At the transition-state theory on optB88-vdW//r2SCAN+rVV10 level, the reaction [C6H5N]H* + MoOF4 → [C6H5N]MoOF3* + HF at a full inhibitor layer of aniline (bound by aniline → C6H6N* + ½ H2; 2.6 per nm²) on clean Mo(110) surface (cell footprint 1.54 nm², gas pressure set to 10 Pa) (remark: not checked against measurements; each molecule is taken to wait as the bound ion; its electronic state is in doubt; the adsorbed precursor is ionized, so this holds only at about one per cell; with estimated vibrations) shows a log10 of the net rate per site in s⁻¹ at 250 °C, ignoring competing reactions of -6.7, a log10 of the net rate per site in s⁻¹ at 400 °C, ignoring competing reactions of -3.0 and a log10 of the net rate per site in s⁻¹ at 550 °C, ignoring competing reactions of -2.3.

At the transition-state theory on r2SCAN+rVV10 level, the reaction OH* + BuSH → SBu* + H2O (BuSH = butanethiol) on Si0.5Ge0.5(100), with OH on each dimer's Si and H on its Ge, on alternate sides of the row (cell footprint 1.22 nm², gas pressure set to 10 Pa) (remark: this method missed its lab check on sticking probabilities; one random arrangement of the alloy; with estimated vibrations) shows a log10 of the net rate per site in s⁻¹ at 150 °C, ignoring competing reactions of -10.4, a log10 of the net rate per site in s⁻¹ at 250 °C, ignoring competing reactions of -8.7, a log10 of the net rate per site in s⁻¹ at 350 °C, ignoring competing reactions of -7.5 and a log10 of the net rate per site in s⁻¹ at 450 °C, ignoring competing reactions of -6.7.

At the transition-state theory on optB88-vdW//r2SCAN+rVV10 level, the reaction HfCp(NMe2)3 → C11H22HfN3* + H* (by C-H scission; HfCp(NMe2)3 = (cyclopentadienyl)tris(dimethylamido)hafnium) at a full inhibitor layer of 1,3-dimethylimidazol-2-ylidene (bound by IMe → C5H7N2* + ½ H2; 3.4 per nm²), less one molecule per cell, on clean W(110) surface (cell footprint 1.48 nm², gas pressure set to 10 Pa) (remark: not checked against measurements; assumes that the H is carried off; its electronic state is in doubt; with estimated vibrations) shows a log10 of the net rate per site in s⁻¹ at 150 °C, ignoring competing reactions of 0.7, a log10 of the net rate per site in s⁻¹ at 250 °C, ignoring competing reactions of -0.8 and a log10 of the net rate per site in s⁻¹ at 350 °C, ignoring competing reactions of -1.8.

According to transition-state theory on HSE06-D3(BJ)//r2SCAN+rVV10, the reaction N-H* + Hf(NMe2)4 → N-Hf(NMe2)3* + HNMe2 (Hf(NMe2)4 = tetrakis(dimethylamido)hafnium) at a full inhibitor layer of 2,2,6,6-tetramethyl-3,5-heptanedione (enol) (bound by Hthd + NH2* → C11H19O2* + NH3; 1.7 per nm²), less one molecule per cell, on amorphous Si3N4 with 4.3 NH2 and 4.3 NH per nm² (1.16 nm² cell, gas at 10 Pa) (remark: not checked against measurements; its edge-sharing tetrahedra may be unusually reactive; one patch of a glass that a learned potential made; the reference layer relaxed to a lower form; the slab has a lower form; with estimated vibrations) has a log10 of the net rate per site in s⁻¹ at 150 °C, ignoring competing reactions of -8.4, a log10 of the net rate per site in s⁻¹ at 250 °C, ignoring competing reactions of -8.3 and a log10 of the net rate per site in s⁻¹ at 350 °C, ignoring competing reactions of -8.2.

At the transition-state theory on rev-vdW-DF2//r2SCAN+rVV10 level, the reaction Si-H* + BuSH → Si-SBu* + H2 (BuSH = butanethiol) on (101) surface of α-cristobalite SiO2 with 4.9 Si–H bonds per nm² (cell footprint 1.63 nm², gas pressure set to 10 Pa) (remark: this method missed its lab check on sticking probabilities) shows a log10 of the net rate per site in s⁻¹ at 150 °C, ignoring competing reactions of -19.2, a log10 of the net rate per site in s⁻¹ at 250 °C, ignoring competing reactions of -15.7, a log10 of the net rate per site in s⁻¹ at 350 °C, ignoring competing reactions of -13.3 and a log10 of the net rate per site in s⁻¹ at 450 °C, ignoring competing reactions of -11.5.

At the transition-state theory on optB88-vdW//r2SCAN+rVV10 level, the reaction SiH3Me → SiH2Me* + H* (SiH3Me = methylsilane) on bare Si(100), with buckled dimers (p(2×2)) (1.18 nm² cell, gas at 10 Pa) (remark: r2SCAN+rVV10 missed its lab check on sticking probabilities; a lower path may exist) shows a log10 of the net rate per site in s⁻¹ at 150 °C, ignoring competing reactions of 2.8, a log10 of the net rate per site in s⁻¹ at 250 °C, ignoring competing reactions of 2.4, a log10 of the net rate per site in s⁻¹ at 350 °C, ignoring competing reactions of 2.2 and a log10 of the net rate per site in s⁻¹ at 450 °C, ignoring competing reactions of 2.0.

According to transition-state theory on rev-vdW-DF2//r2SCAN+rVV10, the reaction [C6H6N]* + Ru(PhEt)(Et-chd) → [C6H6N]Ru(PhEt)* + Et-chd (Ru(PhEt)(Et-chd) = (1-ethyl-1,4-cyclohexadiene)(ethylbenzene)ruthenium) at a full inhibitor layer of aniline (bound by aniline → C6H6N* + ½ H2; 1.9 per nm²), less one molecule per cell, on bare Ru(0001) (1.57 nm² cell, gas at 10 Pa) (remark: not checked against measurements; a spectator ligand has slipped on or left its metal; from a constrained structure, not a true saddle; with estimated vibrations) has a log10 of the net rate per site in s⁻¹ at 150 °C, ignoring competing reactions of -26.2, a log10 of the net rate per site in s⁻¹ at 250 °C, ignoring competing reactions of -18.7 and a log10 of the net rate per site in s⁻¹ at 350 °C, ignoring competing reactions of -13.6.

According to transition-state theory on optB88-vdW//r2SCAN+rVV10, the reaction O-H* + MoCl5 → O-MoCl4* + HCl at a full inhibitor layer of 1,2,4-triazole (bound by triazole + OH* → C2H2N3* + H2O; 2.7 per nm²), less one molecule per cell, on amorphous Al2O3 with 7.2 OH/nm² (cell footprint 1.11 nm², gas pressure set to 10 Pa) (remark: not checked against measurements; one patch of a glass that a learned potential made; the slab has a lower form; with estimated vibrations) has a log10 of the net rate per site in s⁻¹ at 250 °C, ignoring competing reactions of 4.1, a log10 of the net rate per site in s⁻¹ at 400 °C, ignoring competing reactions of 4.1 and a log10 of the net rate per site in s⁻¹ at 550 °C, ignoring competing reactions of 4.0.

According to transition-state theory on optB88-vdW//r2SCAN+rVV10, the reaction HfCp2Cl2 → Hf(C5H5)2Cl* + Cl* (HfCp2Cl2 = dichlorobis(cyclopentadienyl)hafnium) at a full inhibitor layer of butanethiol (bound by BuSH → C4H9S* + ½ H2; 6.1 per nm²), less one molecule per cell, on clean Cu(111) surface (cell footprint 1.48 nm², gas pressure set to 10 Pa) (remark: not checked against measurements; a product has no bond to the surface, and might desorb; a surface atom is drawn up, over an unknown barrier; an unconfirmed saddle; its electronic state is in doubt; the inhibitors move aside, over an unknown barrier; the product can fall back, so it assumes a further step that takes 1 s; with estimated vibrations) has a log10 of the net rate per site in s⁻¹ at 150 °C, ignoring competing reactions of -22.6, a log10 of the net rate per site in s⁻¹ at 250 °C, ignoring competing reactions of -20.9 and a log10 of the net rate per site in s⁻¹ at 350 °C, ignoring competing reactions of -19.6.

At the transition-state theory on rev-vdW-DF2//r2SCAN+rVV10 level, the reaction Ru(cymene)(chd) → Ru(cymene)* + chd (Ru(cymene)(chd) = (1,3-cyclohexadiene)(p-cymene)ruthenium) on amorphous HfO2 with 6.7 OH per nm² (1.19 nm² cell, gas at 10 Pa) (remark: this method missed its lab check on sticking probabilities; a lower path may exist; crowded by its periodic images; one patch of a glass that a learned potential made; with estimated vibrations) shows a log10 of the net rate per site in s⁻¹ at 150 °C, ignoring competing reactions of -28.0, a log10 of the net rate per site in s⁻¹ at 250 °C, ignoring competing reactions of -23.2, a log10 of the net rate per site in s⁻¹ at 350 °C, ignoring competing reactions of -19.9 and a log10 of the net rate per site in s⁻¹ at 450 °C, ignoring competing reactions of -17.5.

At the transition-state theory on r2SCAN+rVV10 level, the reaction [C4H8O]H* + HfCl4 → [C4H8O]HfCl3* + HCl at a full inhibitor layer of butanal (bound by butanal + H* → C4H9O*; 3.0 per nm²) on hydroxylated m-ZrO2(-111) with 4.5 bridging OH/nm² (cell footprint 1.33 nm², gas pressure set to 10 Pa) (remark: not checked against measurements; an unconfirmed saddle; the separated products may be too high; with estimated vibrations) shows a log10 of the net rate per site in s⁻¹ at 150 °C, ignoring competing reactions of 4.2, a log10 of the net rate per site in s⁻¹ at 250 °C, ignoring competing reactions of 4.1 and a log10 of the net rate per site in s⁻¹ at 350 °C, ignoring competing reactions of 4.1.

According to transition-state theory on r2SCAN+rVV10, the reaction [C2HN3]H* + RuO4 → [C2HN3]ORuO2(OH)* at a full inhibitor layer of 1,2,4-triazole (bound by triazole → C2H2N3* + ½ H2; 5.6 per nm²) on bare (100) face of TiN (cell footprint 1.78 nm², gas pressure set to 10 Pa) (remark: not checked against measurements; with estimated vibrations) has a log10 of the net rate per site in s⁻¹ at 150 °C, ignoring competing reactions of -12.0, a log10 of the net rate per site in s⁻¹ at 250 °C, ignoring competing reactions of -9.7 and a log10 of the net rate per site in s⁻¹ at 350 °C, ignoring competing reactions of -8.1.

At the transition-state theory on ωB97M-V//r2SCAN+rVV10 level, the reaction [C5H7O2]* + Ru(tmm)(CO)3 → [C5H7O2]Ru(tmm)(CO)2* + CO (Ru(tmm)(CO)3 = tricarbonyl(trimethylenemethane)ruthenium) at a full inhibitor layer of acetylacetone (enol) (bound by Hacac + OH* → C5H7O2* + H2O; 2.0 per nm²) on amorphous TiO2 with 4.1 OH/nm² (cell footprint 1.46 nm², gas pressure set to 10 Pa) (remark: not checked against measurements; one patch of a glass that a learned potential made; with estimated vibrations) shows a log10 of the net rate per site in s⁻¹ at 150 °C, ignoring competing reactions of -11.0, a log10 of the net rate per site in s⁻¹ at 250 °C, ignoring competing reactions of -9.1 and a log10 of the net rate per site in s⁻¹ at 350 °C, ignoring competing reactions of -7.8.